| Crystal | Symmetry | Functional | Remark | Result |
|---|---|---|---|---|
| Mn3Fe3Ga2 | P-4m2 | DFT (r2SCAN) | - | largest atomic magnetic moment 3.55 Bohr magnetons; saturation magnetization 0.82 T; magnitude of the spin polarisation of the Fermi-level density of states 32 %; energy of the lowest non-ferromagnetic order relative to the ferromagnetic state -39 meV per magnetic atom |
| Sr2VCl6 (strontium vanadium chloride) | P21/c | r²SCAN+U | the magnetic order is undecided | largest atomic magnetic moment 2.47 Bohr magnetons; saturation magnetization 0.15 T; energy of the lowest non-ferromagnetic order relative to the ferromagnetic state 0.0 meV per magnetic atom |